{"formula": "electron-induced cleavage of a free ZnF(OH) molecule into neutral ZnF, the OH⁺ fragment ion and 2 outgoing electrons", "xc": "B2GP-PLYP-D3(BJ)//ωB97X-D3(BJ)", "remark": "not checked against measurements", "thermochemical onset at 0 K [eV]": 17.03}
{"formula": "amorphous 5:1:6 indium-gallium-zinc oxide", "case": "H atom (neighbours Zn at 1.66 Å (which has 3 O), Zn at 1.72 Å (3 O); nearest O at 2.71 and 2.72 Å) at interstitial H (charge -1; as H on metal; nearest metals Zn at 1.7 Å, Zn at 1.7 Å, Ga at 2.8 Å, Zn at 3.0 Å and In at 3.1 Å)", "xc": "r²SCAN", "remark": "such values missed their lab check, which had only other elements; a learned potential made the glass; usually not the lowest form at this charge", "nuclear quadrupole coupling constant C_Q of ²H [MHz]": 0.059, "asymmetry parameter of the nuclear quadrupole interaction": 0.39}
{"formula": "wurtzite AlN with Sc on 25% of the cation sites", "case": "(0001) film at +3% biaxial strain, one quasi-random Al36Sc12N48 cell, uniform polarization reversal through the layered hexagonal structure", "xc": "HSE06 on r2SCAN+rVV10 geometries", "remark": "not checked against measurements", "polarization switching barrier [meV per formula unit]": 101.2}
{"formula": "alpha-quartz SiO2", "sg": "P3_221", "case": "substitutional osmium on the silicon site, N↑ − N↓ equivalent to 2 μB at q = 0 and 3 μB at q = -1, higher-lying local minimum at q = 0", "xc": "HSE06", "remark": "a lower electronic state was found; such energies were too low in their lab check", "Eem for electron capture at q = 0 (vertical, if radiative) [eV]": 1.81, "vertical defect-to-conduction-band transition energy, initial charge -1 [eV]": 4.62, "Eem for hole capture at q = -1 (vertical, if radiative) [eV]": 3.20, "vertical photoionisation energy for hole release from charge state 0 [eV]": 6.01}
{"formula": "W single atom on a free-standing 1H-WS2 monolayer with a single O-for-S substitution in the top S layer", "xc": "RPBE on r2SCAN+rVV10 geometries", "remark": "the same calculation in r2SCAN+rVV10 missed its lab check; a lower state that displaces an atom of the sheet isn't counted", "E_sheet + E_free atom − E_sheet+atom at the most stable site [eV]": 2.60, "energy relative to an adatom on the pristine sheet at its deepest site [eV]": -1.78}
{"formula": "amorphous Al2O3 with 7.2 OH per nm²", "case": "reaction O-H* + MoO2Br2 → O-MoO2Br* + HBr at a full inhibitor layer of acetic acid (bound by AcOH + OH* → C2H3O2* + H2O; 5.4 per nm²), less one molecule per cell,, 1.11 nm² cell, gas at 10 Pa", "xc": "transition-state theory on r2SCAN+rVV10", "remark": "not checked against measurements; one patch of a glass that a learned potential made; the reference layer relaxed to a lower form; the slab has a lower form; with estimated vibrations", "log10 of the frequency factor for reaction of the adsorbed molecule in s⁻¹ at 400 °C": 13.2}
{"formula": "bare (110)-oriented W", "case": "band of the in-plane vibration of H bonded to three W (mixed with the up-and-down vibration of H bonded to three W; the higher in wavenumber of 2 such; one mode per cell) at the reacting site before the step Cl* + H* → HCl (earlier: HCl dissociates at a bond to H), simulation cell of 1.1 nm²", "xc": "rev-vdW-DF2", "remark": "such values missed their lab check in r2SCAN+rVV10", "vibrational frequency in the harmonic approximation [1/cm]": 865}
{"formula": "an extra Sb atom in fluorosilicate glass (SiOF) with 7% F", "case": "charge +3, Fermi level at mid-gap, mean over cells' lowest sites", "xc": "PBEsol on r2SCAN geometries", "remark": "not checked against measurements; the glass is a bond-switching model", "solution energy with respect to elemental bulk Sb [eV]": 7.66, "solution energy relative to an isolated Sb atom [eV]": 4.56}
{"formula": "gaseous YCl3(SMe2)", "case": "name: trichloro(dimethyl sulfide)yttrium", "xc": "ωB97M-V//ωB97X-D3(BJ)", "C 2p component of the MO hosting the attached electron after dissociation of the anion [%]": 94, "root-mean-square radius of the orbital occupied by the excess electron in the dissociated anion [Å]": 1.4}
{"formula": "*Al(CH3)I2 → *Al(CH3)I + *I on theta-CuAl2(001) (Al-terminated)", "xc": "RPBE//rev-vdW-DF2", "reaction barrier measured from the adsorbed reactant [eV]": 0.22, "transition-state energy relative to the gas-phase reactant [eV]": -0.90}
{"formula": "low-density amorphous InGaZnO4 (5.24 g/cm³)", "case": "O atom (bonded to 1 In, 1 Ga and 1 Zn; 3.42 Å from the defect) at an O vacancy holding one H (charge +1; as H on metal; the missing O was bonded to 2 Ga and 1 Zn; nearest metals Ga at 1.8 Å, Ga at 1.9 Å, Zn at 2.6 Å, Zn at 3.0 Å and Zn at 3.2 Å)", "xc": "r²SCAN", "remark": "such values missed their lab check; a learned potential made the glass", "¹⁷O quadrupolar coupling constant C_Q [MHz]": 5.31, "asymmetry parameter of the nuclear quadrupole interaction": 0.65}
{"formula": "aqueous half-reaction [TiO(H2O)5]²⁺ + e⁻ ⇌ [Ti(OH)2(H2O)4]⁺", "xc": "PBE0-D3(BJ)/SMD//B3LYP-D4 with 12 explicit outer waters", "remark": "the method's mean absolute error on like measurements is 0.19 V", "E⁰ vs. standard hydrogen electrode [V]": -0.02}
{"formula": "the aqueous cleavage of the Si-N bond of Si(NHSiH3)F2-NHSiH3 (a cluster model of silicon nitride) by H3PO4", "case": "3 further explicit waters, etchant at 1 mol/L, associative path", "xc": "ωB97M-V/SMD//B3LYP-D4", "remark": "this method missed its lab check", "electronic energy change on forming the reactant complex from the isolated reactants [kJ/mol]": -33.4, "relative electronic energy of TS1 (Si–O bond forming, separated reactants = 0) [kJ/mol]": -33.5, "electronic energy of intermediate 1 (adduct) referenced to the infinitely separated reactants [kJ/mol]": -44.8, "electronic energy of the second transition state (2 hydrogen transfers) with respect to the isolated reactants [kJ/mol]": -30.0, "electronic energy change on forming the second intermediate (an adduct) from the isolated reactants [kJ/mol]": -80.6, "third-step (Si–N bond scission) transition-state electronic energy relative to the reactants at infinite separation [kJ/mol]": -50.5}
{"formula": "H-terminated Si(001)-(2×1) under −1.5% biaxial strain", "case": "reaction PH3(g) + H* → PH2* + H2(g) (exchange with a surface group; the two bonds swap partners) at a surface Si atom, surface supercell of 2.29 nm²", "xc": "ωB97M-V//r2SCAN+rVV10 with a CCSD(T) cluster correction", "remark": "not checked against measurements", "activation energy from the adsorbed state [eV]": 2.55, "transition-state energy relative to the separated reactants [eV]": 2.29, "ΔE‡_rev (adsorbed products) [eV]": 2.58, "energetic span δE, max(Ej − Ei) with state j after state i, desorption included [eV]": 2.55}
{"formula": "Mg-doped wurtzite ZnO with Mg on 16.7% of cation sites", "case": "(0001)-oriented film at 0% epitaxial strain, biaxial, one Zn40Mg8O48 special quasirandom structure, uniform switching through the hexagonal layered (h-BN-type) phase", "xc": "LDA", "remark": "the same calculation in r2SCAN+rVV10 missed its lab check; real films switch at far lower fields", "Ec,int from the path's maximum slope, forward direction [MV/cm]": 27.6, "theoretical intrinsic coercivity from the steepest slope of the polarization-reversal path, backward [MV/cm]": 27.6}
{"formula": "the aqueous conversion of [Pb(NO3)2(H2O)2] (roughly pentagonal pyramidal, singlet, ligand bound by 4 O) to [Pb(NO3)2(H2O)] (square pyramidal, singlet, ligand bound by 4 O)", "case": "balanced by liquid water; ligand, in any protonation state: nitrate", "xc": "ωB97M-V/SMD//B3LYP-D4 with no outer waters", "remark": "not checked against measurements; a structure keeps a stray imaginary mode", "ΔG°(25 °C) [kJ/mol]": 1.1}